Relaxed structures from a DFT study of a Ga dangling bond (backed by three N) near the interface of SiO2 on the polar faces of GaN

They can include metastable forms and reference structures, such as a clean host or a free molecule. Learned potentials proposed many of the starting structures, and made any amorphous part.

A reaction's end (ClGa79H7N75O73Si33), relaxed in r2SCAN:
268
Lattice="11.4786 0 0 -0.4415 11.4701 0 0.483 -0.349 25.1699" pbc="T T T"
N 2.305 8.852 0.42
N 8.461 7.205 0.499
N 4.599 11.117 0.586
N 9.386 4.186 0.686
N 6.255 4.884 0.732
N 3.231 5.737 0.698
N 0.122 6.481 0.7
N 5.416 8.015 0.668
N 1.89 0.463 0.838
N 1.016 3.471 0.834
N 10.711 9.563 0.81
N 7.723 10.357 0.829
N 10.319 1.191 0.893
N 7.203 1.927 0.882
N 4.119 2.726 0.953
Ga 1.886 7.063 1.246
Ga 10.256 7.735 1.238
Ga 4.078 9.351 1.198
Ga 3.724 0.885 1.33
Ga 11.127 4.74 1.348
Ga 8.02 5.435 1.256
Ga 7.202 8.552 1.313
Ga 1.03 10.089 1.303
Ga 6.763 0.116 1.371
Ga 8.981 2.433 1.422
Ga 2.771 3.999 1.418
Ga 5.005 6.207 1.356
Ga 0.567 1.707 1.487
Ga 5.889 3.188 1.513
Ga 9.457 10.89 1.476
N 8.068 5.489 3.246
N 1.907 7.037 3.229
N 10.255 7.768 3.227
N 4.103 9.31 3.198
N 6.764 0.116 3.332
N 3.69 0.884 3.312
N 11.153 4.717 3.307
N 4.998 6.251 3.299
N 7.199 8.532 3.267
N 1.027 10.06 3.264
N 0.59 1.675 3.407
N 8.958 2.432 3.373
N 5.883 3.185 3.427
N 2.777 3.973 3.353
N 9.423 10.84 3.398
Ga 1.921 0.369 3.939
Ga 3.228 5.766 3.93
Ga 0.127 6.519 3.883
Ga 8.514 7.254 3.926
Ga 5.425 8.045 3.909
Ga 2.361 8.806 3.904
Ga 10.743 9.533 3.927
Ga 4.557 11.07 3.937
Ga 10.292 1.162 4.005
Ga 7.204 1.892 4.004
Ga 4.097 2.673 3.979
Ga 1.011 3.471 3.981
Ga 9.381 4.23 3.953
Ga 6.327 4.991 3.971
Ga 7.646 10.31 3.964
N 1.908 0.36 5.89
N 10.294 1.145 5.947
N 7.196 1.897 5.944
N 4.102 2.678 5.93
N 1.017 3.454 5.916
N 9.38 4.222 5.907
N 6.322 4.987 5.921
N 3.25 5.75 5.881
N 0.138 6.513 5.855
N 8.515 7.258 5.892
N 5.445 8.037 5.885
N 2.373 8.804 5.863
N 10.745 9.54 5.878
N 7.651 10.309 5.923
N 4.567 11.068 5.897
Ga 3.674 0.87 6.51
Ga 0.6 1.651 6.526
Ga 8.963 2.427 6.549
Ga 5.883 3.199 6.546
Ga 2.781 3.977 6.528
Ga 11.155 4.725 6.501
Ga 1.918 7.02 6.479
Ga 10.279 7.775 6.526
Ga 1.023 10.046 6.524
Ga 9.428 10.81 6.55
Ga 6.768 0.109 6.568
Ga 8.071 5.492 6.591
Ga 5.008 6.261 6.558
Ga 7.206 8.533 6.568
Ga 4.13 9.296 6.557
N 3.672 0.868 8.449
N 11.147 4.706 8.442
N 1.944 7.012 8.413
N 6.775 0.111 8.526
N 0.62 1.644 8.472
N 8.962 2.413 8.485
N 5.88 3.202 8.499
N 2.773 3.986 8.486
N 5.024 6.259 8.533
N 10.271 7.768 8.48
N 7.221 8.536 8.537
N 4.149 9.293 8.535
N 1.021 10.025 8.475
N 9.452 10.802 8.505
N 8.055 5.482 8.56
Ga 4.099 2.662 9.023
Ga 0.17 6.502 8.995
Ga 1.921 0.33 9.11
Ga 10.316 1.144 9.08
Ga 7.198 1.913 9.139
Ga 0.987 3.445 9.07
Ga 9.393 4.189 9.135
Ga 3.251 5.776 9.125
Ga 2.353 8.77 9.11
Ga 4.552 11.112 9.135
Ga 6.292 4.958 9.247
Ga 8.527 7.26 9.21
Ga 5.486 8.018 9.213
Ga 10.758 9.517 9.194
Ga 7.692 10.323 9.182
N 4.043 2.679 10.94
N 0.241 6.497 10.866
N 1.932 0.277 11.036
N 10.352 1.165 10.987
N 7.172 1.921 11.079
N 0.969 3.462 11.074
N 9.39 4.165 11.077
N 3.273 5.75 11.105
N 2.398 8.741 11.053
N 7.747 10.357 11.122
N 4.514 11.148 11.125
N 8.521 7.246 11.199
N 5.504 8.039 11.243
N 10.791 9.444 11.211
N 6.246 4.93 11.262
Ga 2.758 3.965 11.37
Ga 4.133 9.329 11.487
Ga 0.628 1.579 11.648
Ga 11.127 4.82 11.599
Ga 6.792 0.138 11.719
Ga 8.971 2.359 11.697
Ga 10.366 7.577 11.672
Ga 3.633 0.991 11.782
Ga 5.784 3.086 11.759
Ga 8.056 5.416 11.792
Ga 1.904 6.986 11.783
Ga 1.097 9.992 11.829
Ga 9.545 10.861 11.754
Ga 7.292 8.621 11.923
Ga 4.972 6.258 11.979
O 10.678 5.99 13.091
O 5.013 2.181 13.238
H 1.731 6.88 13.292
O 10.672 -0.028 13.373
H 10.797 3.16 13.365
H 11.53 3.303 13.377
O 6.122 11.255 13.445
Cl 1.988 1.664 13.52
O 8.899 1.95 13.464
O 8.232 5.274 13.581
O 1.497 9.723 13.575
O 7.423 8.972 13.719
O 4.773 6.351 13.795
Si 9.631 5.598 14.296
Si 9.7 0.85 14.352
Si 6.976 10.352 14.47
Si 5.036 2.511 14.839
O 6.158 3.685 14.95
O 3.195 8.127 14.912
Si 2.347 9.514 14.914
O 3.437 10.722 14.985
O 8.253 11.223 15.014
Si 3.903 6.687 15.122
O 10.111 4.348 15.188
O 9.607 6.916 15.246
O 3.599 3.078 15.332
O 2.729 5.539 15.273
O 10.546 1.7 15.465
O 5.408 1.228 15.744
O 5.941 10.175 15.719
O 0.984 3.505 15.772
Si 10.884 3.193 16.022
Si 2.492 4.081 15.951
Si 4.649 11.118 15.989
O 7.403 5.874 16.068
O 1.444 9.552 16.244
Si 6.84 4.344 16.25
Si 8.537 7.001 16.448
O 4.75 6.743 16.545
O 8.16 8.568 16.677
O 7.951 3.312 16.793
O 10.452 9.947 16.893
O 5.679 4.46 17.382
O 2.696 4.195 17.524
Si 0.458 9.63 17.497
Si 8.973 9.704 17.52
O 4.168 10.87 17.511
O 10.388 3.272 17.582
O 8.055 11.015 17.752
Si 5.285 5.956 17.888
O 9.148 6.523 17.872
Si 8.847 3.211 18.145
O 0.489 8.209 18.301
O 0.925 10.823 18.516
O 6.626 6.486 18.689
Si 2.767 4.919 18.945
Si 4.84 -0.126 19.038
O 8.544 1.853 18.952
O 4.095 5.859 18.977
O 9.327 9.216 19.034
Si 7.973 0.347 19.073
O 8.404 4.422 19.14
Si 8.162 6.028 19.068
O 6.381 0.314 19.195
O 1.466 5.848 19.181
O 3.964 1.217 19.288
Si 0.981 7.339 19.58
Si 1.177 -0.108 20.045
O 2.875 3.701 19.982
O 3.995 10.095 20.014
O 2.257 8.084 20.227
O 1.62 1.433 20.285
Si 3.096 2.14 20.304
Si 9.414 10.129 20.377
O 8.113 11.083 20.406
O 10.668 11.144 20.441
O 8.6 6.689 20.467
O 11.239 7.149 20.648
Si 2.846 9.412 20.939
O 1.644 10.491 21.059
Si 9.788 7.397 21.306
O 9.527 8.986 21.502
O 3.931 2.211 21.686
O 5.355 0.05 22.311
O 3.24 8.955 22.456
Si 4.827 1.48 22.796
O 9.682 6.762 22.822
O 5.734 8.959 23.386
O 4.935 4.48 23.481
O 11.072 4.58 23.522
O 2.336 5.036 23.544
O 1.131 7.639 23.489
O 6.043 2.239 23.567
O 9.78 2.222 23.603
O 8.374 4.415 23.617
O 6.98 6.559 23.636
O 1.126 1.189 23.718
O 7.793 -0.249 23.787
O 4.279 6.914 23.782
O 8.318 8.632 23.819
Si 2.29 8.7 23.766
O 9.917 10.649 23.816
Ga 5.605 10.701 23.753
O 3.706 1.014 23.945
Ga 0.769 5.891 23.907
Si 8.535 7.046 23.929
O 1.624 10.192 23.871
Si 9.799 3.763 24.03
Ga 6.613 4.005 23.951
Ga 10.861 0.89 24.088
Si 3.786 5.382 24.069
Si 5.742 7.558 24.066
Si 2.311 0.271 24.247
Si 8.449 10.166 24.228
H 7.656 1.546 25.025
H 1.508 3.068 24.98
H 11.14 9.334 24.963
H 4.692 2.402 25.108

A reaction's end (ClGa79H7N75O73Si33), relaxed in r2SCAN:
268
Lattice="11.4786 0 0 -0.4415 11.4701 0 0.483 -0.349 25.1699" pbc="T T T"
N 2.314 8.864 0.423
N 8.47 7.217 0.503
N 4.611 11.128 0.589
N 9.395 4.197 0.687
N 6.265 4.895 0.734
N 3.24 5.749 0.7
N 0.131 6.493 0.702
N 5.426 8.027 0.671
N 1.898 0.474 0.843
N 1.025 3.483 0.837
N 10.72 9.575 0.813
N 7.734 10.371 0.832
N 10.328 1.203 0.894
N 7.212 1.94 0.884
N 4.127 2.738 0.955
Ga 1.894 7.075 1.248
Ga 10.265 7.748 1.242
Ga 4.088 9.363 1.2
Ga 3.733 0.897 1.331
Ga 8.03 5.446 1.259
Ga 7.212 8.565 1.316
Ga 1.039 10.101 1.307
Ga 6.773 0.128 1.376
Ga 8.99 2.445 1.425
Ga 2.779 4.011 1.421
Ga 11.135 4.752 1.35
Ga 5.014 6.218 1.358
Ga 0.576 1.72 1.491
Ga 5.898 3.2 1.515
Ga 9.467 10.903 1.481
N 8.077 5.503 3.248
N 1.915 7.053 3.23
N 10.264 7.784 3.229
N 4.111 9.327 3.199
N 6.773 0.132 3.336
N 3.698 0.9 3.314
N 11.16 4.732 3.309
N 5.007 6.266 3.301
N 7.208 8.548 3.269
N 1.035 10.077 3.267
N 0.598 1.69 3.409
N 8.967 2.447 3.376
N 5.891 3.2 3.429
N 2.785 3.988 3.355
N 9.432 10.856 3.402
Ga 1.929 0.386 3.943
Ga 3.236 5.781 3.931
Ga 0.135 6.534 3.884
Ga 8.521 7.269 3.927
Ga 5.433 8.061 3.909
Ga 2.369 8.823 3.905
Ga 10.752 9.549 3.931
Ga 4.565 11.087 3.94
Ga 10.302 1.178 4.011
Ga 7.212 1.908 4.009
Ga 4.105 2.689 3.983
Ga 1.018 3.486 3.984
Ga 9.389 4.245 3.957
Ga 6.335 5.005 3.972
Ga 7.654 10.326 3.968
N 1.915 0.382 5.894
N 7.204 1.917 5.949
N 4.109 2.698 5.933
N 1.023 3.471 5.918
N 9.387 4.239 5.911
N 6.33 5.003 5.922
N 3.257 5.768 5.881
N 0.145 6.53 5.855
N 8.521 7.275 5.892
N 5.452 8.057 5.882
N 2.38 8.827 5.862
N 10.753 9.56 5.881
N 7.659 10.328 5.926
N 4.574 11.089 5.901
N 10.303 1.165 5.953
Ga 3.681 0.891 6.517
Ga 0.608 1.671 6.537
Ga 2.785 3.995 6.531
Ga 11.163 4.741 6.506
Ga 1.925 7.042 6.473
Ga 10.285 7.794 6.522
Ga 1.032 10.069 6.528
Ga 6.776 0.129 6.571
Ga 8.971 2.444 6.557
Ga 5.889 3.216 6.553
Ga 8.078 5.508 6.593
Ga 5.017 6.28 6.553
Ga 7.212 8.551 6.567
Ga 4.137 9.316 6.557
Ga 9.436 10.831 6.554
N 11.153 4.725 8.448
N 1.95 7.041 8.402
N 6.784 0.135 8.529
N 3.679 0.894 8.455
N 0.628 1.668 8.486
N 8.968 2.431 8.494
N 5.883 3.221 8.508
N 2.771 4.009 8.486
N 5.036 6.281 8.521
N 10.276 7.79 8.474
N 7.226 8.556 8.535
N 4.156 9.316 8.536
N 1.03 10.054 8.48
N 9.459 10.824 8.509
N 8.061 5.499 8.563
Ga 4.095 2.692 9.035
Ga 0.179 6.526 8.983
Ga 1.932 0.357 9.126
Ga 10.325 1.165 9.094
Ga 0.992 3.467 9.093
Ga 9.399 4.207 9.14
Ga 3.259 5.802 9.109
Ga 2.359 8.794 9.108
Ga 4.56 11.137 9.134
Ga 7.204 1.935 9.152
Ga 6.295 4.979 9.245
Ga 8.534 7.28 9.205
Ga 5.491 8.038 9.209
Ga 10.767 9.538 9.189
Ga 7.697 10.342 9.18
N 4.029 2.719 10.948
N 0.251 6.528 10.852
N 10.362 1.181 11.003
N 1.95 0.314 11.059
N 7.179 1.945 11.097
N 0.966 3.489 11.108
N 9.397 4.183 11.085
N 3.286 5.797 11.058
N 2.404 8.775 11.053
N 7.748 10.372 11.118
N 4.526 11.176 11.121
N 8.527 7.265 11.192
N 5.508 8.062 11.244
N 10.803 9.465 11.198
N 6.245 4.949 11.265
Ga 2.76 4.025 11.421
Ga 4.142 9.358 11.482
Ga 11.135 4.854 11.585
Ga 6.803 0.155 11.725
Ga 0.631 1.611 11.671
Ga 8.989 2.381 11.726
Ga 10.372 7.603 11.657
Ga 9.545 10.868 11.743
Ga 3.654 1.023 11.79
Ga 5.776 3.101 11.756
Ga 8.057 5.436 11.785
Ga 1.919 7.014 11.758
Ga 1.099 10.021 11.837
Ga 7.298 8.637 11.917
Ga 4.968 6.285 11.966
O 10.688 6.018 13.065
O 4.954 2.155 13.231
H 2.822 4.584 13.335
H 1.773 6.832 13.268
O 10.642 -0.106 13.385
H 2.711 3.822 13.362
O 6.113 11.242 13.445
O 8.912 1.918 13.472
Cl 1.823 1.608 13.603
O 8.234 5.298 13.574
O 1.49 9.687 13.577
O 7.422 8.965 13.717
O 4.72 6.311 13.792
Si 9.661 5.556 14.258
Si 9.704 0.811 14.353
Si 6.969 10.341 14.472
Si 5.02 2.481 14.838
O 6.136 3.667 14.918
O 3.195 8.118 14.932
Si 2.342 9.502 14.916
O 10.191 4.22 14.977
O 3.429 10.715 14.982
O 8.232 11.216 15.032
Si 3.912 6.686 15.152
O 9.673 6.809 15.29
O 3.591 3.047 15.357
O 2.753 5.532 15.379
O 10.585 1.634 15.46
O 5.417 1.207 15.739
O 5.927 10.148 15.715
O 1.008 3.492 15.801
Si 10.908 3.148 15.955
Si 2.507 4.054 16.018
Si 4.644 11.1 15.989
O 7.409 5.853 16.057
Si 6.827 4.329 16.218
O 1.445 9.547 16.249
Si 8.565 6.952 16.448
O 4.788 6.763 16.554
O 8.195 8.523 16.649
O 7.938 3.293 16.748
O 10.456 9.942 16.896
O 5.668 4.451 17.351
O 10.373 3.299 17.498
Si 0.461 9.629 17.502
Si 8.975 9.672 17.506
O 4.16 10.873 17.513
O 2.711 4.121 17.588
O 8.027 10.961 17.735
Si 5.299 5.944 17.888
O 9.158 6.488 17.882
Si 8.849 3.191 18.091
O 0.495 8.21 18.31
O 0.931 10.825 18.515
O 6.639 6.452 18.698
O 8.576 1.818 18.883
Si 4.839 -0.113 19.038
Si 7.974 0.328 19.042
Si 2.777 4.908 18.979
O 4.106 5.844 18.973
O 9.325 9.19 19.023
O 8.401 4.378 19.114
Si 8.173 5.987 19.073
O 6.382 0.329 19.18
O 1.48 5.851 19.182
O 3.964 1.231 19.293
Si 0.993 7.34 19.586
Si 1.177 -0.111 20.045
O 2.873 3.713 20.044
O 3.999 10.109 20.018
O 2.271 8.086 20.23
O 1.617 1.431 20.289
Si 3.093 2.141 20.322
Si 9.41 10.111 20.362
O 8.114 11.073 20.381
O 10.668 11.124 20.431
O 8.622 6.64 20.473
O 11.252 7.148 20.655
Si 2.853 9.418 20.942
O 1.645 10.49 21.06
Si 9.795 7.383 21.307
O 9.512 8.97 21.489
O 3.931 2.198 21.7
O 5.372 0.053 22.315
O 3.248 8.966 22.46
Si 4.84 1.48 22.805
O 9.692 6.766 22.829
O 5.747 8.967 23.385
O 4.944 4.488 23.483
O 11.082 4.588 23.524
O 2.346 5.047 23.546
O 1.141 7.648 23.491
O 6.053 2.246 23.572
O 9.793 2.231 23.604
O 8.382 4.42 23.616
O 6.993 6.569 23.64
O 1.141 1.2 23.72
O 7.806 -0.238 23.788
O 4.29 6.923 23.783
O 8.332 8.643 23.822
Si 2.298 8.711 23.77
Ga 5.62 10.707 23.76
O 9.931 10.659 23.814
Ga 0.778 5.901 23.91
Si 8.546 7.058 23.934
O 1.63 10.201 23.874
O 3.723 1.01 23.956
Si 9.808 3.771 24.031
Ga 6.622 4.014 23.954
Ga 10.874 0.9 24.09
Si 3.796 5.392 24.071
Si 5.753 7.567 24.068
Si 8.463 10.178 24.231
Si 2.321 0.279 24.253
H 7.665 1.558 25.028
H 1.516 3.079 24.983
H 11.15 9.348 24.967
H 4.7 2.416 25.111

A reaction's end (ClGa79H7N75O73Si33), relaxed in r2SCAN:
268
Lattice="11.4786 0 0 -0.4415 11.4701 0 0.483 -0.349 25.1699" pbc="T T T"
N 2.308 8.857 0.42
N 8.466 7.213 0.504
N 4.605 11.124 0.586
N 9.391 4.191 0.684
N 6.262 4.89 0.73
N 3.235 5.742 0.697
N 0.126 6.486 0.702
N 5.422 8.023 0.668
N 1.896 0.47 0.838
N 1.021 3.477 0.834
N 10.717 9.571 0.811
N 7.73 10.365 0.828
N 10.324 1.198 0.892
N 7.21 1.934 0.881
N 4.125 2.732 0.953
Ga 1.89 7.067 1.249
Ga 10.263 7.743 1.244
Ga 4.083 9.357 1.2
Ga 3.729 0.892 1.335
Ga 8.027 5.44 1.261
Ga 7.208 8.56 1.318
Ga 1.035 10.097 1.309
Ga 6.769 0.124 1.376
Ga 8.987 2.44 1.427
Ga 2.775 4.004 1.42
Ga 11.131 4.745 1.352
Ga 5.011 6.212 1.356
Ga 0.573 1.714 1.491
Ga 5.896 3.195 1.513
Ga 9.463 10.898 1.481
N 8.076 5.496 3.248
N 1.912 7.047 3.227
N 10.263 7.778 3.229
N 4.108 9.32 3.197
N 6.771 0.126 3.334
N 3.695 0.893 3.313
N 11.158 4.725 3.308
N 5.006 6.259 3.296
N 7.207 8.541 3.267
N 1.033 10.072 3.266
N 0.595 1.683 3.407
N 8.967 2.441 3.376
N 5.89 3.194 3.425
N 2.782 3.981 3.351
N 9.43 10.851 3.4
Ga 1.926 0.381 3.948
Ga 3.234 5.774 3.929
Ga 0.133 6.526 3.888
Ga 8.521 7.261 3.929
Ga 5.431 8.053 3.907
Ga 2.366 8.816 3.905
Ga 10.749 9.543 3.933
Ga 4.562 11.081 3.941
Ga 10.301 1.172 4.015
Ga 7.211 1.904 4.008
Ga 4.104 2.683 3.981
Ga 1.016 3.479 3.984
Ga 9.389 4.239 3.962
Ga 6.333 4.999 3.973
Ga 7.653 10.319 3.966
N 1.913 0.378 5.898
N 7.205 1.913 5.947
N 4.109 2.692 5.927
N 1.021 3.464 5.914
N 9.389 4.232 5.915
N 6.33 4.995 5.921
N 3.256 5.762 5.872
N 0.144 6.52 5.857
N 8.523 7.266 5.891
N 5.452 8.046 5.877
N 2.376 8.817 5.86
N 10.753 9.552 5.882
N 7.661 10.319 5.922
N 4.573 11.082 5.9
N 10.304 1.158 5.955
Ga 3.679 0.89 6.519
Ga 0.607 1.671 6.547
Ga 2.783 3.99 6.528
Ga 11.166 4.732 6.518
Ga 1.926 7.03 6.48
Ga 10.287 7.784 6.526
Ga 4.136 9.304 6.548
Ga 1.031 10.062 6.527
Ga 6.78 0.123 6.561
Ga 8.972 2.438 6.561
Ga 5.885 3.21 6.555
Ga 8.078 5.5 6.595
Ga 5.012 6.27 6.555
Ga 7.212 8.542 6.564
Ga 9.437 10.825 6.557
N 1.952 7.026 8.405
N 6.792 0.127 8.515
N 3.679 0.892 8.459
N 0.628 1.67 8.496
N 8.97 2.423 8.499
N 5.88 3.213 8.508
N 2.771 4.005 8.464
N 11.162 4.713 8.458
N 5.03 6.267 8.518
N 10.279 7.782 8.478
N 7.228 8.547 8.53
N 4.157 9.3 8.522
N 1.03 10.047 8.48
N 9.461 10.819 8.512
N 8.065 5.49 8.565
Ga 4.079 2.709 9.048
Ga 0.182 6.515 8.992
Ga 1.925 0.353 9.112
Ga 10.327 1.16 9.103
Ga 7.202 1.928 9.144
Ga 1.023 3.473 9.133
Ga 9.406 4.2 9.147
Ga 3.254 5.771 9.144
Ga 2.359 8.779 9.101
Ga 4.571 11.119 9.094
Ga 6.292 4.974 9.24
Ga 8.535 7.271 9.205
Ga 5.492 8.019 9.2
Ga 10.767 9.53 9.19
Ga 7.697 10.332 9.175
N 4.012 2.726 10.949
N 0.248 6.518 10.862
N 10.364 1.17 11.02
N 2.401 8.774 11.044
N 1.941 0.318 11.065
N 7.176 1.933 11.091
N 0.989 3.49 11.118
N 9.396 4.176 11.094
N 3.282 5.783 11.06
N 7.745 10.361 11.114
N 4.548 11.143 11.078
N 8.528 7.258 11.194
N 5.515 8.048 11.232
N 10.802 9.461 11.199
N 6.242 4.944 11.261
Ga 4.145 9.332 11.453
Ga 3.68 0.985 11.623
Ga 0.638 1.652 11.641
Ga 11.148 4.835 11.593
Ga 6.805 0.143 11.713
Ga 8.983 2.374 11.726
Ga 5.758 3.096 11.711
Ga 10.375 7.594 11.655
Ga 9.539 10.856 11.748
Ga 2.775 4.03 11.751
Ga 8.05 5.428 11.779
Ga 1.932 6.992 11.758
Ga 1.1 10.007 11.831
Ga 7.293 8.625 11.913
Ga 4.942 6.272 11.961
O 10.671 6.001 13.076
O 4.986 2.13 13.232
H 2.819 4.113 13.275
H 1.761 6.896 13.271
O 10.546 -0.167 13.428
O 6.075 11.229 13.434
O 8.874 1.918 13.478
O 8.198 5.296 13.578
O 1.474 9.664 13.574
Cl 1.619 1.393 13.725
O 7.413 8.969 13.716
O 4.78 6.403 13.804
Si 9.627 5.557 14.254
Si 9.642 0.799 14.367
Si 6.932 10.333 14.465
H 2.792 2.379 14.681
Si 5.068 2.429 14.804
Si 2.306 9.499 14.922
O 6.009 3.712 14.998
O 10.136 4.221 14.996
O 3.178 8.129 14.986
O 3.376 10.732 15.009
Si 3.94 6.717 15.145
O 8.149 11.242 15.074
O 3.434 2.914 15.276
O 9.637 6.806 15.295
O 2.796 5.528 15.35
O 10.526 1.631 15.479
O 5.878 10.121 15.701
O 5.377 1.2 15.774
O 0.954 3.517 15.826
Si 10.838 3.144 15.964
Si 2.422 4.127 16.012
Si 4.609 11.071 16.003
O 7.381 5.843 16.085
O 1.391 9.549 16.243
Si 6.787 4.337 16.277
Si 8.539 6.95 16.459
O 4.778 6.763 16.577
O 8.156 8.516 16.661
O 7.883 3.265 16.76
O 10.409 9.947 16.91
O 5.65 4.459 17.426
O 10.323 3.296 17.512
Si 0.419 9.63 17.502
Si 8.931 9.667 17.52
O 4.146 10.849 17.529
O 2.768 4.117 17.55
O 7.979 10.951 17.758
Si 5.279 5.966 17.925
O 9.135 6.486 17.893
Si 8.8 3.178 18.108
O 0.46 8.21 18.31
O 0.901 10.828 18.509
O 6.618 6.48 18.727
O 8.537 1.81 18.907
Si 2.763 4.898 18.966
O 4.077 5.851 19
O 9.283 9.177 19.033
Si 4.811 -0.131 19.055
Si 7.939 0.315 19.072
O 8.349 4.378 19.112
O 1.452 5.831 19.114
Si 8.15 5.993 19.088
O 6.348 0.321 19.212
O 3.928 1.214 19.281
Si 0.971 7.318 19.565
Si 1.148 -0.134 20.049
O 2.825 3.687 20.008
O 3.963 10.091 20.026
O 2.261 8.042 20.209
O 1.605 1.4 20.319
Si 3.072 2.122 20.323
Si 9.386 10.098 20.371
O 8.085 11.055 20.404
O 10.633 11.126 20.418
O 8.613 6.628 20.488
O 11.244 7.109 20.645
Si 2.82 9.378 20.937
O 1.593 10.429 21.047
Si 9.796 7.365 21.315
O 9.527 8.955 21.49
O 3.938 2.205 21.68
O 5.353 0.048 22.316
O 3.228 8.931 22.448
Si 4.834 1.482 22.8
O 9.693 6.757 22.837
O 5.735 8.963 23.38
O 4.938 4.48 23.48
O 11.08 4.579 23.519
O 2.342 5.05 23.537
O 1.121 7.647 23.497
O 6.054 2.244 23.558
O 9.787 2.226 23.599
O 8.379 4.415 23.611
O 6.989 6.565 23.637
O 1.132 1.191 23.713
O 7.799 -0.246 23.781
O 4.289 6.916 23.781
O 8.327 8.638 23.815
Si 2.288 8.701 23.773
Ga 5.611 10.703 23.76
O 9.922 10.655 23.807
O 3.709 1.03 23.946
Ga 0.771 5.894 23.914
Si 8.542 7.053 23.938
O 1.644 10.202 23.863
Si 9.804 3.766 24.029
Ga 6.619 4.011 23.953
Ga 10.867 0.895 24.092
Si 3.791 5.387 24.07
Si 5.749 7.564 24.067
Si 8.456 10.173 24.229
Si 2.318 0.279 24.251
H 7.665 1.552 25.025
H 1.51 3.073 24.98
H 11.146 9.341 24.964
H 4.694 2.408 25.108
